First-principles data

| Compound | Symmetry | System | Method | Softest optical mode frequency at q = 0 (negative if unstable) [1/cm] |
|---|---|---|---|---|
| AgCuZnSiSe4 | I-4 | +0.5% biaxial strain in the (100) plane | r2SCAN | 47.61 |
| Au2IrIn3 | P4/mmm | - | PBEsol | 21.24 |
| WRuCo2 | I-4m2 | - | PET-OMat-S (machine-learned potential) | 149.9 |
| ordered PtS0.6SeTe0.4 | P3m1 | - | rVV10 | 14.54 |